Calculated properties

the gas-phase protolysis Ti(CH3)2Cp2 + HI → Ti(CH3)Cp2I + CH4 was studied in transition-state theory with Eckart tunneling on ωB97M-V//ωB97X-D3(BJ) (remark: this method missed its lab check on rates), where its log10 of the per-collision reaction probability at 100 °C in the high-pressure limit equals -7.0, its log10 of the per-collision reaction probability at 200 °C in the high-pressure limit equals -6.7, its log10 of the per-collision reaction probability at 300 °C in the high-pressure limit equals -6.4 and its log10 of the per-collision reaction probability at 400 °C in the high-pressure limit equals -6.2.
The reaction Ta-O + CH3OH → Ta-OCH3 + H-O of one molecule with one Ta-O bond in amorphous Ta2O5 (at one 1.97 Å bond picked for a low transition state and for a low product, with the attacked Ta bonded to 6 O, and the leaving O to 2 Ta at an angle of 171° to the bond, in the product) was studied in r²SCAN+rVV10 (remark: a learned potential made the glass; other bonds change too; the attacked bond doesn't fully break), where its separation between the Ta under attack and the departing O equals 2.17 angstrom, its Ta–O_mol distance at the attacked Ta equals 2.16 angstrom, its O(molecule)–H(transferred) distance equals 3.53 angstrom and its distance between the leaving O and the transferred H equals 0.97 angstrom.
interstitial Cl in non-crystalline Ga-Zn oxide of metal ratio Ga:Zn = 1:2 (averaged over sites) was studied in HSE06 (relaxed in HSE06) + transition-state theory with r²SCAN prefactors (remark: a learned potential made the glass; not checked against measurements; a lower hop is often missed; one hop doesn't show how mobile it is), where its decimal logarithm of the per-second rate for Cl hopping to another site over the lowest barrier, charge -1, at 100 °C equals 0.9, its decimal logarithm of the per-second rate for Cl hopping to another site over the lowest barrier, charge -1, at 250 °C equals 4.2 and its decimal logarithm of the per-second rate for Cl hopping to another site over the lowest barrier, charge -1, at 400 °C equals 6.1.
The reaction O-Zr(MeCp)2(OMe)* + O3 → O-Zr(MeCp)(OMe)(MeCpO3)* (oxidant's insertion; following O-H* + Zr(MeCp)2Me(OMe) → O-Zr(MeCp)2(OMe)* + CH4; the grafted Zr is bonded to one O of the surface) on α-cristobalite SiO2(101) terminated by 4.9 non-geminal single silanol groups per nm² (1.63 nm² supercell) was studied in r²SCAN+rVV10 (remark: not checked against measurements), where its E_ads before reaction (negative = bound) equals -0.73 eV, its E(product) − E(separated reactants) equals -1.05 eV and its energy change from the separated reactants to the product, at the best site located equals -1.13 eV.
A Ta–H defect pair (Ta_Hf–H_i) in HfZrO4 in Pc (polar orthorhombic phase, Hf and Zr in alternate (001) planes, charge +1, spin 1/2, about C1 symmetry, nucleus: Hf with 7 O at 2.08 to 2.21 Å and 1 H at 2.44 Å, 3.85 Å from the atom with the most spin) was studied in r²SCAN on HSE06 geometries (remark: this charge is never the stable one), where its local spin population from Voronoi analysis equals 0.006 electrons.
CH3O on (111)-oriented iridium with a preadsorbed MeCp density of 1.9 × 10¹⁴ cm⁻² (supercell area of 1.61 nm²) was studied in RPBE//rev-vdW-DF2 (remark: the same calculation in rev-vdW-DF2 missed its lab check on clean surfaces; the clean surface's cell may differ in width), where its E_ads − E_ads(clean surface), positive if weaker equals 0.19 eV.
As on O's site in ZnInGaO4 in R3m (ordered model, (1 Ga + 3 Zn)-coordinated O site, neutral, 1 unpaired electron, 1e20 defects/cm³, averaged over directions) was studied in r²SCAN + T-matrix and Boltzmann transport (remark: this method missed its lab check; leaves out scattering by the defect's spin or reorientation; the real, disordered material conducts heat much less well), where its κ_L (300 K, defect mass perturbation only) equals 22.3 W m⁻¹ K⁻¹ and its lattice thermal conductivity at 300 K with defect scattering from force-constant changes only equals 14.4 W m⁻¹ K⁻¹.
A Ru atom occupying a Zr lattice site (Ru_Zr) in baddeleyite (ZrO2) (charge 0, spin 1, about C1 symmetry, nucleus: O with 1 Ru at 2.02 Å and 2 Zr at 2.12 to 2.18 Å, 2.02 Å from the atom with the most spin) was studied in HSE06, where its isotropic hyperfine interaction with the oxygen-17 nucleus equals -1.31 MHz, its axial component of the ¹⁷O hyperfine tensor, (A∥ − A_iso)/2 equals -5.51 MHz, its ¹⁷O C_Q equals -4.99 MHz, its electric field gradient asymmetry parameter equals 0.22, its local spin population from Voronoi analysis equals 0.052 electrons and its site-projected net spin of p character (PAW sphere) equals 0.034 electrons.
gaseous Sn(nBu)Cl3 (name: butyltrichlorotin) was studied in binary-encounter-Bethe (BEB) theory on G0W0 levels//ωB97X-D3(BJ) (remark: not checked against measurements), where its total electron impact ionisation cross-section at 100 eV equals 24.0 Å², its total electron impact ionisation cross-section at 200 eV equals 18.5 Å², its total electron impact ionisation cross-section at 500 eV equals 10.6 Å² and its total electron impact ionisation cross-section at 1000 eV equals 6.34 Å².
the gas-phase reaction AlH(CH3)2 + CH3CH2OH → AlH(CH3CH2O)(CH3) + CH4 was studied in PBE0-D3(BJ)//ωB97X-D3(BJ) (remark: the same calculation in ωB97M-V missed its lab check on activation energies), where its activation enthalpy at 298 K relative to the separated reactants on the singlet surface equals -31.8 kJ mol⁻¹.
The ligand transfer F* + SiHCl(CH3)2 → Cl* + SiHF(CH3)2, which hands Cl to a top Si atom (originally bonded to 3 N and 1 F) on β-Si3N4(0001) slab whose surface carries 6.0 F atoms and 6.0 NH species per nm² (1.50 nm² supercell) was studied in transition-state theory on RPBE//r²SCAN+rVV10 (remark: r2SCAN+rVV10 missed its lab check on barriers), where its log10 of the rate per empty site in s⁻¹ for gas-phase reactant at 1 Torr crossing the barrier at 150 °C equals -35.7, its log10 of the rate per empty site in s⁻¹ for gas-phase reactant at 1 Torr crossing the barrier at 250 °C equals -28.8 and its log10 of the rate per empty site in s⁻¹ for gas-phase reactant at 1 Torr crossing the barrier at 350 °C equals -24.2.
the second transition state in the aqueous oxidation of the Ge-Ge bond of GeH2(OH)-GeH3 (a cluster model of germanium) by peracetic acid with HF (3 further explicit waters, etchant at 1 mol/L, its parts already together, multistep oxidation; at this point: Ge-O forms, Ge-Ge breaks, O-O breaks and 2 H transfers) was studied in ωB97M-V/SMD//B3LYP-D4 (remark: probably too high, as this functional overestimates saddles with a long O-O bond), where its Ge-Ge WBO (bond to leaving group) equals 0.68, its IAO atomic charge at the Ge centre equals 0.79 e and its IAO atomic charge on the departing Ge atom equals 0.34 e.
Within HSE06, a F–Sc defect pair (F_O–Sc_Hf) in monoclinic HfO2 in P21/c (most stable geometry for each charge state) (remark: the supercell may bias an open shell's anisotropy; not checked against measurements) is found to have a linear strain dependence of the formation energy under in-plane biaxial tension on (001), defect charge +1, Fermi level pinned at the valence band edge of -5 meV/% and a formation energy strain slope, uniaxial tension ∥ [100], q = +1, E_F − E_VBM = 0 of 2 meV/%.
Within HSE06, H interstitial near the polar-face interfaces of SiO2 on 4H-SiC, model 3 (5.0 Å into the amorphous SiO2 from interface 1, the Si face, (0001), of 4H-SiC against SiO2, bonded to 1 O at charge +1, bonded to 1 Si at charge -1, Fermi level at the VBM of 4H-SiC, against H2 molecules) (remark: one site in one model; not checked against measurements) is found to have an E^f (q = +1) of -0.35 eV, an E^f (q = 0) of 2.29 eV and an E^f (q = -1) of 3.78 eV.
Within transition-state theory on PBEsol, a single Ge adatom on Ge(100)-(2×1), with one H on each dimer atom (remark: the same calculation in r2SCAN+rVV10 missed its lab check on barriers; the prefactor is assumed, and may be tenfold off) is found to have a site-to-site jump frequency per path along the second-easiest direction at 25 °C of 5.5e-07 s⁻¹, a site-to-site jump frequency per path along the second-easiest direction at 100 °C of 0.0047 s⁻¹, a site-to-site jump frequency per path along the second-easiest direction at 250 °C of 150 s⁻¹ and a site-to-site jump frequency per path along the second-easiest direction at 400 °C of 51000 s⁻¹.
Within rev-vdW-DF2, CH3N(CH3)CHC(CH3)O adsorbed on Al/Cu-terminated η2-CuAl(001) (axes b < c < a) (remark: this method missed its lab check) is found to have a formation energy relative to CH4(g), H2O(g), NH3(g) and H2(g) of 3.07 eV.
Within G0W0@r²SCAN + r²SCAN relaxation energies, a P atom occupying a Mg lattice site (P_Mg) in MgZn7Se8 in F-43m (atomically ordered alloy) (remark: the host's gap may be too narrow; not converged with the cell's size; not checked against measurements) is found to have an ε(+1/0) − E_v of 1.96 eV and an ε(0/−1) − E_v of 2.38 eV.
The reaction TiCl4 → TiCl3* + Cl* (dissociative adsorption) on adsorbate-free InAs(110) (1.57 nm² supercell) was studied in RPBE//r²SCAN+rVV10 (remark: r2SCAN+rVV10 missed its lab check on barriers), where its energy barrier measured from the adsorbed state equals 0.14 eV, its relative energy of the transition state (zero = separated reactants) equals 0.44 eV, its backward reaction barrier equals 0.23 eV and its overall activation energy, largest rise from any state to a later one equals 0.44 eV.
Within B3LYP-D4/C-PCM with no outer waters, the aqueous species Ga(C4H13N3)(H2O)3³⁺ (octahedral, singlet, ligand bound by 3 amine N; ligand, in any protonation state: diethylenetriamine) is found to have a highest harmonic vibrational frequency of 3794 cm⁻¹.
Ag on Mo's site in 2H-MoSe2 in P63/mmc was studied in HSE06 (remark: less sure for a partly filled d or f shell), where its ε(0/−1) − E_v equals 0.63 eV and its E_c − ε(0/−1) equals 0.78 eV.
The reaction La* + HfCl4(g) → [1 Hf in La's place, with 1 Cl adsorbed]* + LaCl3(g) at a top La atom (originally bonded to 6 O) on bare hexagonal La2O3(0001) (1.20 nm² cell) was studied in ωB97M-V//r²SCAN+rVV10 (remark: not checked against measurements), where its reaction energy for the conversion step equals -0.76 eV.
the H-decorated V_O near the interface between the (100) face of orthorhombic Hf0.5Zr0.5O2 and amorphous SiO2 (d_int = 5.7 Å (in a-SiO2, from interface #1)) was studied in r2SCAN (remark: one site in one model; the passivant doesn't stay bonded at the defect; includes a wider rearrangement of the stack; the same calculation in HSE06 missed its lab check), where its thermodynamic transition level (+3/+1) with respect to the valence band maximum of orthorhombic Hf0.5Zr0.5O2 equals 1.45 eV.
An Al–Mn defect pair (Al_Ga–Mn_Ga) in GaN (charge -1, spin 5/2, about C1 symmetry, nucleus: Ga with 4 N at 1.91 to 1.96 Å, 3.19 Å from the atom with the most spin) was studied in DD-PBE0 on HSE06 geometries, where its ⁶⁹Ga nuclear quadrupole coupling eQV_zz/h equals -10.2 MHz and its local spin population from Voronoi analysis equals 0.007 electrons.
Within PBEsol ΔSCF on HSE06 geometries, an O atom (bonded to 2 Si at 1.64 to 1.65 Å with an angle of 115°; 4.7 Å from the defect's centre; 1.4 Å into the amorphous SiO2 from the interface) at an O vacancy (charge 0; 5.2 Å into the amorphous SiO2 from the interface) in a stack of SiO2/Si3N4 (remark: atoms' shifts narrowly missed their lab check; one small model of the interface) is found to have an O 1s core-level shift relative to the same atom in the defect-free structure of 0.02 eV, an O 1s core-level shift in the initial-state approximation, with respect to the same atom in the absence of the defect of 0.02 eV and a final-state term of ΔE_B(O 1s) relative to the same atom in the defect-free model of 0.00 eV.